Q: What does r2SCAN+rVV10 give for the reaction Si-H + NH3 → Si-NH2 + H2 of one molecule with one Si-H bond in hydrogenated amorphous silicon, with 10% H (modelled as H12Si108) (at one 1.5 Å bond picked for a low transition state, with the attacked Si bonded to H at 1.50, Si at 2.32, Si at 2.36 and Si at 2.37 Å, and the leaving H to 1 Si) (remark: a learned potential made the glass; some cells of the glass have a lower form; the highest of 2 saddles)?
A: The ZPE correction to the TS energy (relative to the gas-phase molecule and the empty glass) is 0.04 eV.

Q: What does r2SCAN+rVV10 give for the reaction P=O + H2 → P(H)-OH of one molecule with one P=O bond in B/P co-doped amorphous silica (3 B and 2 P per 14 Si, Si₂₈B₆P₄O₇₅ supercell) (at one 1.46 Å bond picked for a low transition state, with the attacked P bonded to O at 1.46, O at 1.55, O at 1.57 and O at 1.57 Å, and the double bond's O to 1 P) (remark: the glass is a bond-switching model; the highest of 2 saddles; rough, as the saddle's unstable mode wasn't resolved; a higher saddle may lie on the way)?
A: The ZPE correction to the TS energy (relative to the gas-phase molecule and the empty glass) is 0.28 eV.